Simulation summary

- L12 Ni3Ge in Pm-3m, +2.4% uniaxial strain along [111], other dimensions held: PBEsol (remark: doubtful) resistivity at 300 K 40.4 μΩ cm